Calculated properties

At the MACE-MPA-0+D3(BJ) (machine-learned potential) level, SnSiO4 in P63, no. 173 (remark: doubtful: the cell and its end members may not have kept one structure) shows an E_mix (ref. SiO2 and SnO2, both P6322) of 16.09 meV/atom.